Simulation summary

Q: What does r2SCAN with spin–orbit coupling give for hole carriers in monoclinic Bi1 La1 S3 (P2_1/m, no. 11) (remark: The undoped crystal's own electrons and holes change the coefficient by 10 μV/K or more up to 10¹⁸ per cm³ at 900 K, and the second set's often at heavier doping and lower temperature too. Those values hang on the gap, and on giving electrons and holes the same relaxation time. r2SCAN usually makes a gap too narrow. HSE06 gives these bands a gap of 1.32 eV)?
A: The peak relaxation-time-normalized power factor at room temperature is 10 ×10¹⁰ W/(m K² s), the peak relaxation-time-normalized power factor at 600 K is 18 ×10¹⁰ W/(m K² s) and the peak relaxation-time-normalized power factor at 900 K is 23 ×10¹⁰ W/(m K² s).

Q: What does r2SCAN with spin–orbit coupling give for n-type carriers in tetragonal Ir1 O4 Ta1 (I4_1md, no. 109) (remark: The undoped crystal's own electrons and holes change the coefficient by 10 μV/K or more up to 10¹⁸ per cm³ at 900 K, and the second set's often at heavier doping and lower temperature too. Those values hang on the gap, and on giving electrons and holes the same relaxation time. r2SCAN usually makes a gap too narrow. HSE06 gives these bands a gap of 2.34 eV)?
A: The peak relaxation-time-normalized power factor at room temperature is 12 ×10¹⁰ W/(m K² s), the peak relaxation-time-normalized power factor at 600 K is 31 ×10¹⁰ W/(m K² s) and the peak relaxation-time-normalized power factor at 900 K is 42 ×10¹⁰ W/(m K² s).

Task: estimate the r2SCAN with spin–orbit coupling result for hole carriers in rhombohedral Ge1 I2 La2 (R-3m, no. 166) (remark: The undoped crystal's own electrons and holes change the coefficient by 10 μV/K or more up to 10¹⁹ per cm³ at 600 K and up to 10²⁰ at 900 K, and the second set's often at heavier doping and lower temperature too. Those values, of which some even have their sign reversed, hang on the gap, and on giving electrons and holes the same relaxation time. r2SCAN usually makes a gap too narrow. HSE06 gives these bands a gap of 0.60 eV).
Answer: peak relaxation-time-normalized power factor at room temperature 34 ×10¹⁰ W/(m K² s), peak relaxation-time-normalized power factor at 600 K 48 ×10¹⁰ W/(m K² s) and peak relaxation-time-normalized power factor at 900 K 49 ×10¹⁰ W/(m K² s)

Q: What does HSE06 with spin–orbit coupling give for hole carriers in ferroelectric orthorhombic HfO2?
A: The peak relaxation-time-normalized power factor at room temperature is 14 ×10¹⁰ W/(m K² s), the peak relaxation-time-normalized power factor at 600 K is 35 ×10¹⁰ W/(m K² s) and the peak relaxation-time-normalized power factor at 900 K is 49 ×10¹⁰ W/(m K² s).

Task: estimate the r2SCAN with spin–orbit coupling result for electrons in Hg3CdS4 (I-42m) (remark: The undoped crystal's own electrons and holes change the coefficient by 10 μV/K or more up to 10¹⁸ per cm³ at 600 K and up to 10¹⁹ at 900 K, and the second set's often at heavier doping and lower temperature too. Those values hang on the gap, and on giving electrons and holes the same relaxation time. r2SCAN usually makes a gap too narrow. HSE06 gives these bands a gap of 0.82 eV).
Answer: maximum PF/τ at 600 K with a Seebeck coefficient of at least 100 μV/K in magnitude 2.1 ×10¹⁰ W/(m K² s) and maximum PF/τ at 900 K with a Seebeck coefficient of at least 100 μV/K in magnitude 4.2 ×10¹⁰ W/(m K² s)

Task: estimate the r2SCAN with spin–orbit coupling result for hole carriers in monoclinic Ca3 O6 W1 (P2_1/c, no. 14) (remark: The holes are so heavy that they may hop rather than move in bands, which the calculation assumes).
Answer: peak relaxation-time-normalized power factor at room temperature 16 ×10¹⁰ W/(m K² s), peak relaxation-time-normalized power factor at 600 K 18 ×10¹⁰ W/(m K² s) and peak relaxation-time-normalized power factor at 900 K 17 ×10¹⁰ W/(m K² s)

Q: What does r2SCAN with spin–orbit coupling give for holes in Na4SnO3 (Cc)?
A: The peak relaxation-time-normalized power factor at room temperature is 7.9 ×10¹⁰ W/(m K² s), the peak relaxation-time-normalized power factor at 600 K is 15 ×10¹⁰ W/(m K² s) and the peak relaxation-time-normalized power factor at 900 K is 16 ×10¹⁰ W/(m K² s).

Task: estimate the r2SCAN with spin–orbit coupling result for hole carriers in tetragonal B1 Cu2 Ga1 Se4 (I-4, no. 82).
Answer: maximum PF/τ at room temperature with a Seebeck coefficient of at least 100 μV/K in magnitude 13 ×10¹⁰ W/(m K² s)

Q: What does HSE06 with spin–orbit coupling give for hole carriers in monoclinic As2 La1 P1 (Pm, no. 6)?
A: The maximum PF/τ at room temperature with a Seebeck coefficient of at least 100 μV/K in magnitude is 9.1 ×10¹⁰ W/(m K² s).

Q: What does HSE06 with spin–orbit coupling give for n-type carriers in monoclinic As3 O9 Sc1 (Cc, no. 9)?
A: The peak relaxation-time-normalized power factor at room temperature is 3.1 ×10¹⁰ W/(m K² s), the peak relaxation-time-normalized power factor at 600 K is 8.2 ×10¹⁰ W/(m K² s) and the peak relaxation-time-normalized power factor at 900 K is 13 ×10¹⁰ W/(m K² s).

Q: What does r2SCAN with spin–orbit coupling give for n-type carriers in orthorhombic Ge1 N5 Nb1 Y2 (Cmc2_1, no. 36) (remark: The undoped crystal's own electrons and holes change the coefficient by 10 μV/K or more up to 10¹⁸ per cm³ at 600 K and up to 10¹⁹ at 900 K, and the second set's often at heavier doping and lower temperature too. Those values hang on the gap, and on giving electrons and holes the same relaxation time. r2SCAN usually makes a gap too narrow. HSE06 gives these bands a gap of 1.09 eV)?
A: The peak relaxation-time-normalized power factor at room temperature is 4.1 ×10¹⁰ W/(m K² s), the peak relaxation-time-normalized power factor at 600 K is 12 ×10¹⁰ W/(m K² s) and the peak relaxation-time-normalized power factor at 900 K is 21 ×10¹⁰ W/(m K² s).

Task: estimate the HSE06 with spin–orbit coupling result for hole carriers in Ni2In-type CaF2.
Answer: peak relaxation-time-normalized power factor at room temperature 13 ×10¹⁰ W/(m K² s), peak relaxation-time-normalized power factor at 600 K 33 ×10¹⁰ W/(m K² s) and peak relaxation-time-normalized power factor at 900 K 43 ×10¹⁰ W/(m K² s)

Q: What does HSE06 with spin–orbit coupling give for holes in IrGa2 (Cmcm)?
A: The peak relaxation-time-normalized power factor at room temperature is 0.076 ×10¹⁰ W/(m K² s), the peak relaxation-time-normalized power factor at 600 K is 0.45 ×10¹⁰ W/(m K² s) and the peak relaxation-time-normalized power factor at 900 K is 1.1 ×10¹⁰ W/(m K² s).

Task: estimate the HSE06 with spin–orbit coupling result for hole carriers in rhombohedral Ba2 Cl1 N1 (R-3m, no. 166).
Answer: peak relaxation-time-normalized power factor at room temperature 19 ×10¹⁰ W/(m K² s), peak relaxation-time-normalized power factor at 600 K 30 ×10¹⁰ W/(m K² s) and peak relaxation-time-normalized power factor at 900 K 35 ×10¹⁰ W/(m K² s)

Q: What does r2SCAN with spin–orbit coupling give for n-type carriers in monoclinic O4 Y2 Zn1 (C2/m, no. 12)?
A: The peak relaxation-time-normalized power factor at room temperature is 3.1 ×10¹⁰ W/(m K² s), the peak relaxation-time-normalized power factor at 600 K is 8.3 ×10¹⁰ W/(m K² s) and the peak relaxation-time-normalized power factor at 900 K is 14 ×10¹⁰ W/(m K² s).

Task: estimate the HSE06 with spin–orbit coupling result for holes in Cs3ZnCl5 (I4/mcm) (remark: The holes are so heavy that they may hop rather than move in bands, which the calculation assumes).
Answer: peak relaxation-time-normalized power factor at room temperature 15 ×10¹⁰ W/(m K² s), peak relaxation-time-normalized power factor at 600 K 16 ×10¹⁰ W/(m K² s) and peak relaxation-time-normalized power factor at 900 K 14 ×10¹⁰ W/(m K² s)

Task: estimate the r2SCAN with spin–orbit coupling result for hole carriers in cubic B3 Ca4 Li1 N6 (Im-3m, no. 229).
Answer: peak relaxation-time-normalized power factor at room temperature 11 ×10¹⁰ W/(m K² s), peak relaxation-time-normalized power factor at 600 K 30 ×10¹⁰ W/(m K² s) and peak relaxation-time-normalized power factor at 900 K 50 ×10¹⁰ W/(m K² s)

Q: What does r2SCAN with spin–orbit coupling give for hole carriers in monoclinic O3 Pb2 (P2_1/c, no. 14) (remark: The undoped crystal's own electrons and holes change the coefficient by 10 μV/K or more up to 10¹⁸ per cm³ at 900 K, and the second set's often at heavier doping and lower temperature too. Those values hang on the gap, and on giving electrons and holes the same relaxation time. r2SCAN usually makes a gap too narrow. HSE06 gives these bands a gap of 1.97 eV)?
A: The peak relaxation-time-normalized power factor at room temperature is 12 ×10¹⁰ W/(m K² s), the peak relaxation-time-normalized power factor at 600 K is 21 ×10¹⁰ W/(m K² s) and the peak relaxation-time-normalized power factor at 900 K is 25 ×10¹⁰ W/(m K² s).

Q: What does HSE06 with spin–orbit coupling give for n-type carriers in rhombohedral Al2 S5 Se1 Zn3 (R3, no. 146)?
A: The maximum PF/τ at room temperature with a Seebeck coefficient of at least 100 μV/K in magnitude is 1.9 ×10¹⁰ W/(m K² s) and the maximum PF/τ at 600 K with a Seebeck coefficient of at least 100 μV/K in magnitude is 6.0 ×10¹⁰ W/(m K² s).

Task: estimate the HSE06 with spin–orbit coupling result for n-type carriers in norsethite BaMg(CO3)2 (R-3c, no. 167).
Answer: maximum PF/τ at room temperature with a Seebeck coefficient of at least 100 μV/K in magnitude 6.3 ×10¹⁰ W/(m K² s)

Q: What does r2SCAN with spin–orbit coupling give for n-type carriers in trigonal Er1 K3 O8 V2 (P-3m1, no. 164)?
A: The peak relaxation-time-normalized power factor at room temperature is 9.4 ×10¹⁰ W/(m K² s), the peak relaxation-time-normalized power factor at 600 K is 21 ×10¹⁰ W/(m K² s) and the peak relaxation-time-normalized power factor at 900 K is 27 ×10¹⁰ W/(m K² s).

Task: estimate the HSE06 with spin–orbit coupling result for n-type carriers in LBO (LiB3O5) (Pna2_1, no. 33).
Answer: peak relaxation-time-normalized power factor at room temperature 16 ×10¹⁰ W/(m K² s), peak relaxation-time-normalized power factor at 600 K 31 ×10¹⁰ W/(m K² s) and peak relaxation-time-normalized power factor at 900 K 38 ×10¹⁰ W/(m K² s)

Task: estimate the r2SCAN with spin–orbit coupling result for holes in BaBi2O4 (C2/m).
Answer: peak relaxation-time-normalized power factor at room temperature 14 ×10¹⁰ W/(m K² s), peak relaxation-time-normalized power factor at 600 K 17 ×10¹⁰ W/(m K² s) and peak relaxation-time-normalized power factor at 900 K 17 ×10¹⁰ W/(m K² s)

Task: estimate the HSE06 with spin–orbit coupling result for n-type carriers in orthorhombic K2 O2 Sn1 (P2_12_12_1, no. 19).
Answer: peak relaxation-time-normalized power factor at room temperature 9.9 ×10¹⁰ W/(m K² s), peak relaxation-time-normalized power factor at 600 K 20 ×10¹⁰ W/(m K² s) and peak relaxation-time-normalized power factor at 900 K 25 ×10¹⁰ W/(m K² s)